* α-GaN, beryllium–phosphorus complex (Be<sub>Ga</sub>–P<sub>N</sub>), q = -1: r²SCAN (remark: such values missed their lab check) ΔE<sub>B</sub>(N 1s) relative to the perfect crystal (initial state, mean of 2 atoms 2.2 Å from the defect centre) -0.83 eV, initial-state N 1s core-level shift ΔE<sub>B</sub> with respect to the perfect crystal for the atom at 2.3 Å from the defect centre -0.86 eV, initial-state N 1s core-level shift ΔE<sub>B</sub> with respect to the perfect crystal for the atom at 3.2 Å from the defect centre -0.54 eV